DFT results

## AlN(0001) fully covered by NH$_2$ and NH$_3$ in a 3:1 ratio, one per top Al site, reaction Hacac → C5H7O2* + H* (Hacac = acetylacetone (enol)), simulation cell cross-section 1.00 nm²
r2SCAN+rVV10 results
remark: this method missed its lab check on barriers; from a constrained structure, not a true saddle; the polar slab has an unscreened field
activation barrier (from the adsorbed state): 0.60 eV
transition-state energy (relative to the separated reactants): -0.03 eV

## diamond cubic silicon (Fd-3m), interstitial Zn (Zn$_\text{i}$) diffusion, path: the lowest for long-range travel, charge +2
r2SCAN results
remark: this method missed its lab check
migration volume (positive if pressure raises the barrier): 3.8 Å³
slope of the migration barrier with tensile biaxial strain in the (001) plane: -29 meV/%
slope of the migration barrier with tensile strain under uniaxial stress along [110] (minimum over orientations): -20 meV/%
slope of the migration barrier with tensile strain under uniaxial stress along [110] (maximum over orientations): -7 meV/%

## hydrogenated amorphous silicon, with 10% H (modelled as H12Si108), reaction Si-Si + NH3 → Si-NH2 + H-Si of one molecule with one Si-Si bond, at one 2.45 Å bond picked for a low product, with the attacked Si bonded to 1 H and 3 Si, and the leaving Si to 4 Si at angles of 109°, 119° and 122° to the bond, with the molecule beside it, before it reacts
r2SCAN+rVV10 results
remark: a learned potential made the glass; other bonds change too
distance from the attacked Si to the leaving Si: 2.47 Å
distance from the attacked Si to the molecule's N: 3.64 Å
distance from the molecule's N to the transferred H: 1.02 Å
distance from the leaving Si to the transferred H: 5.87 Å

## Si-Ge bond oxidation in an aqueous medium with HO$_2$⁻ as the oxidant (SiGe represented by a Si(GeH$_3$)(OH)$_2$-GeH$_3$ cluster), 3 additional explicit water molecules, 1 M etchant, stepwise oxidation
r2SCAN-D4/SMD//B3LYP-D4 results
remark: this method missed its lab check; ωB97M-V's barriers for Ge and SiGe are far above those from measured etch rates
Gibbs energy barrier at 25 °C (largest rise from the reactants or any minimum reached first): 40.2 kJ/mol
log10 of the Eyring rate per bond in s⁻¹ (25 °C, 1 mol/L of etchant): 5.8

## low-density a-InGaZnO$_4$ model with ρ = 4.75 g·cm⁻³, In atom (bonded to 6 O; to 5 O without the defect; 2.57 Å from the defect) at interstitial H (charge +1; as a hydroxyl; nearest metals In at 2.6 Å, In at 2.6 Å, Ga at 2.8 Å, Zn at 3.4 Å and In at 3.5 Å)
HSE06 on r2SCAN geometries results
remark: such values missed their lab check, which had only other elements; a learned potential made the glass
quadrupole coupling C_Q of ¹¹⁵In: 155 MHz

## zinc-blende GaAs (F-43m), Sb on Ga's site, charge +2, atom: As with 3 Ga at 2.50 Å and 1 Sb at 2.62 Å, 2.6 Å from the defect
r2SCAN results
Bader charge of As (ground state): -0.54 e
change in the Bader charge of As (from the perfect crystal): 0.13 e

## W(C$_2$H$_5$)F$_4$_ads on tungsten (110)
rev-vdW-DF2 results
remark: some starts fell apart, so it may be short-lived
net Bader charge on the adsorbate: -1.28 e
work function change on adsorption (one adsorbate per 1.14 nm²): 0.43 eV
highest harmonic wavenumber of the adsorbate: 3025 cm-1

## electron-attachment-induced fragmentation of vapor-phase SnH$_3$(OH) into SnH$_2$(OH)⁻ and neutral H
r2SCAN-D4//ωB97X-D3(BJ) results
remark: not checked against measurements
thermochemical threshold energy at 0 K: 1.01 eV

## Mo (Im-3m), free-standing 1.42 nm thick (100) film, 9 atomic layers, 300 K, current along [011]
PBEsol on rescaled r2SCAN geometries results
remark: not checked against measurements
ballistic conductance per width (Fermi level shifted by -0.2 eV): 16.9 G₀/nm
ballistic conductance per width (Fermi level shifted by -0.1 eV): 16.6 G₀/nm
ballistic conductance per width (Fermi level shifted by +0.1 eV): 18.7 G₀/nm
ballistic conductance per width (Fermi level shifted by +0.2 eV): 17.9 G₀/nm

## pseudomorphic Nb film on Au(111), 2 atomic layers thick
r2SCAN+rVV10 results
work function: 4.69 eV
shortest distance from the first layer to substrate Au: 2.87 Å
Bader charge per atom of the first layer: 0.45 e
magnitude of the top layer's Hirshfeld spin moment per atom: 0.00 μB
top layer's d-band centre relative to the Fermi level: 0.88 eV

## an adatom of Sn on free-standing monolayer 2H-MoSe2
r2SCAN+rVV10 + spin-orbit coupling results
remark: such values missed their lab check
transition level above valence band (+2/+1): -0.27 eV
transition level below conduction band (+2/+1): 1.74 eV
transition level relative to the vacuum level (+2/+1): -5.75 eV
transition level above valence band (+1/0): 0.61 eV
transition level below conduction band (+1/0): 0.85 eV
transition level relative to the vacuum level (+1/0): -4.87 eV

## neutral Ti atom interacting with a neutral Hf atom in vacuum, for the lowest-energy unrestricted determinant found
scalar-relativistic r2SCAN results
net number of unpaired spins (0.3 Å apart): 0.00
net number of unpaired spins (0.35 Å apart): 0.00
net number of unpaired spins (0.4 Å apart): 0.00
net number of unpaired spins (0.45 Å apart): 0.00
net number of unpaired spins (0.5 Å apart): 0.00
net number of unpaired spins (0.6 Å apart): 0.00

## ruthenium at a Σ5 (001) twist grain boundary in face-centered cubic copper, replacing Cu, 1.56 solute atoms per nm²
r2SCAN + Landauer transport results
remark: this method missed its lab check on pure metals' clean boundaries; what a magnetic solute adds depends strongly on the functional; the functionals differ on the solute's moment; may not be converged
specific resistance of one spin channel alone (spin up): 0.451 fΩ m²
specific resistance of one spin channel alone (spin down): 0.784 fΩ m²

## SiHI$_3$ adsorbate on the Si termination of TiSi(210) (axis convention b < c < a)
rev-vdW-DF2 results
remark: this method missed its lab check; an adsorbate has partly split; some starts fell apart, so it may be short-lived
adsorption energy (negative if bound): -2.28 eV
formation energy (against HI(g), SiH4(g) and H2(g)): -4.30 eV

## α-cristobalite SiO2(101) with 4.9 single silanols per nm², etch step (*O)TiF3 + HF(g) → *OH + TiF4(g) (HF breaking the last Ti-O back bond; once the site has reacted with 2 HF; Ti in place of the reacting Si atom; the site also has a dative bond to *OH), 1.63 nm² cell
HSE06-D3(BJ)//r2SCAN+rVV10 with a ωB97M-V cluster correction results
remark: r2SCAN+rVV10 missed its lab check on barriers; a better way to the gas may need less; a higher saddle may lie on the way
overall barrier (largest rise from any state to a later one, desorption included): 1.05 eV

## gas-phase reaction SiF(CH3)3 → SiF(CH3)2 + CH3
CCSD(T)//PBE0-D3(BJ) results
remark: not checked against measurements
reaction enthalpy at 298 K: 396.6 kJ/mol

## 2H-tungsten disulphide (P6$_3$/mmc), W-site Ag (AgW)
HSE06 results
remark: this charge state isn't settled
distance from the Ag atom to its nearest neighbour, S (charge -4): 2.51 Å
displacement of the Ag atom from the lattice site (charge -4): 0.31 Å

## reaction Ru(dmbd)(CO)3* → Ru(dmbd)(CO)2* + CO* on Ru(0001) precovered with 5.0 O per nm², 1.59 nm² cell, dmbd: 2,3-dimethylbutadiene
r2SCAN+rVV10//rev-vdW-DF2 results
remark: the same calculation in rev-vdW-DF2 missed its lab check on clean surfaces' barriers
activation barrier from the adsorbed reactant: 0.09 eV
energy of the transition state relative to the gas-phase reactant: -3.42 eV
energy of the transition state less that on the clean surface, both relative to the gas: 0.80 eV

## gas-phase reaction Ta(NtBu)(NMe2)3 + H2 → Ta(NtBu)H(NMe2)2 + HNMe2
CCSD(T)//PBE0-D3(BJ) results
remark: not checked against measurements
reaction enthalpy at 298 K: 87.2 kJ/mol

## initially bare Al(110), after adsorbing 2.2 O per nm², 0.90 nm² cell
r2SCAN+rVV10 results
number of broken back bonds in the cell: 0.0

## amorphous HfO$_2$ at zero adsorbate coverage, etch step *OH + *OH → *O + H2O(g) (H2O forming from OH and a neighbouring OH; once the site has reacted with 2 HCl), 1.19 nm^2 surface supercell
r2SCAN+rVV10 results
remark: one patch of a glass that a learned potential made
Bader charge of the reacting H atom at the transition state: 0.65 e

## polar orthorhombic (Pca2_1) Hf$_{0.5}$Zr$_{0.5}$O$_2$, Y on 6.25% of cation sites, Ge on 3.12% of cation sites, compensating O vacancies on 1.56% of O sites, fully relaxed, one Zr$_{15}$Hf$_{14}$Y$_2$GeO$_{63}$ special quasirandom structure (SQS), single-domain, x_1 along the long axis and x_3 along P, with P referenced to fluorite
HSE06 results
remark: not checked against measurements
elastic constant C11: 318 GPa
elastic constant C22: 390 GPa
elastic constant C33: 392 GPa
elastic constant C23: 127 GPa
elastic constant C13: 100 GPa
elastic constant C12: 126 GPa

## RhAl (Pm-3m), Cu on Al's site at the antiphase boundary on (110), with a shift of 1/2[1-11], after sliding sideways from the ideal structure
r2SCAN results
remark: not checked against measurements
segregation energy (on the site nearest the fault plane, negative if bound): 0.581 eV
segregation energy (on the lowest site near the fault, negative if bound): 0.294 eV

## decomposition of adsorbed cyclo[CH$_2$CH$_2$CH$_2$CH$_2$CH$_2$CH$_2$CH$_2$CH] to adsorbed cyclo[CH$_2$CH$_2$CH$_2$CH$_2$CH$_2$CH$_2$CHCH] and adsorbed H on Si-terminated PtSi(011) (cell axes b < a < c)
r2SCAN+rVV10//rev-vdW-DF2 results
remark: not checked against measurements
reaction energy (each species adsorbed separately): -0.38 eV

## heavily doped Si (Fd-3m) with Sb substituting for 1.85% of the host atoms (9.2×10²⁰ cm⁻³), regularly spaced neutral dopants, constrained to the pristine r2SCAN cell, no SO coupling
r2SCAN results
remark: not checked against measurements
dopant scattering potential for electrons (rms matrix element times cell volume, between states 1.09 Å⁻¹ apart and 0.14 eV from the band edge): 23 eV Å³

## hydrogenated amorphous silicon carbonitride (SiCN:H) with 21% H (modelled as Si46N32C26H28), one NO molecule
r2SCAN+rVV10 results
remark: not checked against measurements; the glass is a bond-switching model; the search can miss sites where the gas takes an electron or reacts; for the intact gas, which may also react with the glass; in some cells the gas is partly an ion, which semilocal DFT favours, or another electronic state may be lower
solution energy at the lowest site (from the free gas, negative if bound, median over 5 cells): -0.39 eV
solution energy at the lowest site with zero-point energy (from the free gas, negative if bound, median over 5 cells): -0.36 eV

## an isolated pair of neutral K and Co atoms, lowest electronic state found, classical scattering by the repulsive part of the potential, by centre-of-mass energy
scalar-relativistic MP2 results
remark: not checked against measurements; far from CCSD(T), as second order isn't enough
momentum-transfer cross section (at 100 eV): 2.93 Å²
momentum-transfer cross section (at 300 eV): 1.79 Å²
momentum-transfer cross section (at 1000 eV): 0.975 Å²
momentum-transfer cross section (at 3000 eV): 0.470 Å²

## gaseous WF4(OH)⁻, triplet, anion of: tetrafluoro(hydroxo)tungsten
ωB97X-D3(BJ) results
remark: a ground state's spin is unsure
highest Hirshfeld spin population on one F atom: 0.11
Hirshfeld spin population on the hydroxo ligand: 0.05

## indium(III) nitride (P6$_3$mc), 90° basal-plane Shockley partial, Burgers vector 1/3⟨1-100⟩, line along ⟨11-20⟩, glide plane (0001), core structure: glide set, with the double-period reconstruction, dipole array with cores 17 Å apart
HSE06 on r2SCAN geometries results
remark: this method missed its lab check; the cell has little or no gap, so it may not be converged; bands overlap or are partly filled
highest filled level above the bulk valence band (over both cores, with a bulk gap of 0.68 eV): 1.22 eV
lowest empty level above the bulk valence band (over both cores, with a bulk gap of 0.68 eV): 1.33 eV

## gas-phase dissociation AlF3(NCMe) → AlF3 + MeCN, NCMe: acetonitrile
r2SCAN-D4//ωB97X-D3(BJ) results
remark: not checked against measurements
bond dissociation energy at 0 K: 1.40 eV

## polar orthorhombic (Pca21) HfO$_2$ with Mg on 9.38% of the cation sites and compensating vacancies on 4.69% of the O sites, fully relaxed, one Hf$_{29}$Mg$_3$O$_{61}$ special quasirandom structure (SQS), single-domain, x_1 along the long axis and x_3 along P, with P referenced to fluorite
r2SCAN+rVV10 results
remark: not checked against measurements
elastic constant C44: 67 GPa
elastic constant C55: 65 GPa
elastic constant C66: 96 GPa

## reaction of GaF$_3$ with Si$_2$H$_6$ to form Ga(SiH$_3$)F$_2$ and SiH$_3$F in the gas phase
transition-state theory with Eckart tunneling on ωB97M-V//ωB97X-D3(BJ) results
remark: not checked against measurements
log10 of the rate constant in cm³ molecule⁻¹ s⁻¹ (100 °C, high-pressure limit): -19.2
log10 of the rate constant in cm³ molecule⁻¹ s⁻¹ (200 °C, high-pressure limit): -18.1
log10 of the rate constant in cm³ molecule⁻¹ s⁻¹ (300 °C, high-pressure limit): -17.4
log10 of the rate constant in cm³ molecule⁻¹ s⁻¹ (400 °C, high-pressure limit): -16.8